First-principles data

| Formula | Space group | Case | Theory | Remark | Result |
|---|---|---|---|---|---|
| β-Si3N4(0001) with surface densities of 6.0 nm⁻² for NH2 and 6.0 nm⁻² for NH | - | band of the free N-H stretch of hydrogen-bonded NH2 bonded to Hf and Si (one mode per cell) at the reacting site after the step N-H* + Hf(OMe)4 → N-Hf(OMe)3* + MeOH, computational cell 1.5 nm² in area | PBEsol | such values missed their lab check in r2SCAN+rVV10; the product may have lower forms | harmonic frequency ω 3402 cm^-1 |
| Si(110) with adsorbed H covering the rest of the surface | - | band of the Si-H stretch of SiH bonded to three Si (2 modes per cell) at the reacting site before the step SiH2CH3* → SiH* + CH4(g) (at two bonded surface atoms (Si-SiH2CH3 and Si-H)), computational cell 1.3 nm² in area | rev-vdW-DF2 | - | ω_harm (intensity-weighted mean) 2079 cm^-1 |
| dried amorphous SiO2, with strained, exposed Si and 1.4 free OH per nm² | - | band of the rock of CH3 bonded to Si (mixed with the antisymmetric Si-C stretch of CH3 bonded to Si; the 3rd highest in wavenumber of 3 such; 3 modes per cell) at the reacting site after the step O-H* + SiMe3(NMe2) → O-SiMe3* + HNMe2, 1.5 nm² cell | rev-vdW-DF2 | such values missed their lab check in r2SCAN+rVV10; one small patch, and a learned potential made the glass; the product may have lower forms | ω_harm (intensity-weighted mean) 672 cm^-1 |
| gaseous MoOF2⁺ | - | doublet, cation of: difluorooxomolybdenum | ωB97X-D3(BJ) | - | harmonic vibrational frequency of mode 1 of 6 (ascending order) 150 cm^-1; harmonic vibrational frequency of mode 2 of 6 (ascending order) 223 cm^-1; harmonic vibrational frequency of mode 3 of 6 (ascending order) 280 cm^-1; harmonic vibrational frequency of mode 4 of 6 (ascending order) 779 cm^-1; harmonic vibrational frequency of mode 5 of 6 (ascending order) 816 cm^-1; harmonic vibrational frequency of mode 6 of 6 (ascending order) 1183 cm^-1 |
| hydroxylated α-Al2O3(0001) surface with 15.3 bridging OH groups per nm² | - | band of the bend of OH bonded to two Al (the 2nd highest in wavenumber of 4 such; 2 modes per cell) at the reacting site before the step O-H* + SiMe3Cl → O-SiMe3* + HCl, computational cell 1.4 nm² in area | HSE06-D3(BJ) | such values missed their lab check in r2SCAN+rVV10 | ω_harm (intensity-weighted mean) 924 cm^-1 |
| hydroxylated m-HfO2(-111) with 2.3 terminal and 2.3 bridging OH groups per nm² | - | band of the bend of OH bonded to two Hf (the higher in wavenumber of 2 such; one mode per cell) at the reacting site after the step O-H* + SiMe3Cl → O-SiMe3* + HCl, computational cell 1.3 nm² in area | PBEsol | such values missed their lab check in r2SCAN+rVV10; the product may have lower forms | harmonic frequency ω 1008 cm^-1 |
| InP | - | P-on-In antisite defect adjacent to a Si-for-In substitution (P_In–Si_In), charge +1, Cs symmetry, local vibrational mode: the highest of 10 found about its light atoms, mainly a stretch of P-Si | HSE06 at r2SCAN's lattice | the defect has a further local mode, which wasn't calculated; further local modes may be missing | harmonic mode frequency ω (64-site supercell, Brillouin zone sampled at one point) 483 cm^-1 |
| clean Si0.25Ge0.75(001)-2×1 | - | band of the Si-Si stretch of SiH bonded to two Cl and Si (mixed with the motion of the slab's own bonds; symmetric Si-Cl stretch of Cl bonded to Si; one mode per cell) at the reacting site after the step SiH2Cl2(g) → SiHCl2* + H* (at the two atoms of one dimer (bare Si and bare Si)), computational cell 2.5 nm² in area | r2SCAN+rVV10 | the product may have lower forms | harmonic frequency ω 448 cm^-1 |
| GaN | - | Al-for-Ga substitution adjacent to H in an interstitial position (Al_Ga–H_i), charge +1, Cs symmetry, local vibrational mode: the 3rd highest of 6, in a phonon gap | RPBE at r2SCAN's lattice | its lab check passed, but had no case like this | harmonic frequency ω 501 cm^-1 |
| β-Ga2O3 | C2/m | Ca on Ga's site next to interstitial H, charge 0, at a 6-fold site of Ga, C1 symmetry, local vibrational mode: the 2nd highest of 3, a bend or wag of H across its bond to O | HSE06 at r2SCAN's lattice | - | harmonic mode frequency ω (80-site supercell, Brillouin zone sampled at one point) 1324 cm^-1 |
| ordered Hf0.5Zr0.5O2 | Pc | H in an interstitial position adjacent to H in an interstitial position (H_i–H_i), polar orthorhombic phase, Hf and Zr in alternate (001) planes, charge 0, C1 symmetry, local vibrational mode: the 3rd highest of 4, mainly a rattling of the whole H2 molecule | r2SCAN | - | harmonic frequency ω 964 cm^-1 |
| bare ruthenium (0001) substrate | - | band of the symmetric Ru-F stretch of F bonded to three Ru (one mode per cell) at the reacting site before the step F* + H* → HF (earlier: HF dissociates at a bond to H), computational cell 1.0 nm² in area | PBEsol | such values missed their lab check in r2SCAN+rVV10 | harmonic frequency ω 381 cm^-1 |
| Ge(100)-2×1 saturated with one OH and one H per dimer (OH groups aligned on one side of the row) | - | band of the O-H stretch of OH bonded to Ge (one mode per cell) at the reacting site after the step O-H* + Hf(NEtMe)4 → O-Hf(NEtMe)3* + HNEtMe, computational cell 1.3 nm² in area | r2SCAN+rVV10 | the product may have lower forms | harmonic frequency ω 3736 cm^-1; anharmonic frequency (Morse estimate) 3546 cm^-1; vibrational wavenumber in the harmonic approximation with hydrogen exchanged for deuterium 2720 cm^-1 |
| GaP | - | N-for-P substitution (N_P), charge 0, Td symmetry, local vibrational mode: the only one, 3-fold degenerate | HSE06 at r2SCAN's lattice | - | harmonic mode frequency ω (64-site supercell, Brillouin zone sampled at one point) 494 cm^-1 |
| gaseous NF3⁺ | - | doublet, cation of: nitrogen trifluoride | ωB97X-D3(BJ) | - | harmonic vibrational frequency of mode 1 of 6 (ascending order) 539 cm^-1; harmonic vibrational frequency of mode 2 of 6 (ascending order) 541 cm^-1; harmonic vibrational frequency of mode 3 of 6 (ascending order) 675 cm^-1; harmonic vibrational frequency of mode 4 of 6 (ascending order) 1034 cm^-1; harmonic vibrational frequency of mode 5 of 6 (ascending order) 1304 cm^-1; harmonic vibrational frequency of mode 6 of 6 (ascending order) 1305 cm^-1 |
| InGaZnO4 | P2/m | Al on Ga's site next to Si on Ga's site, Ga and Zn ordered in rows, charge +1, C1 but nearly Cs symmetry, local vibrational mode: the 2nd highest of 6 | PBEsol at r2SCAN's lattice | its lab check passed, but had no case like this | harmonic frequency ω 828 cm^-1 |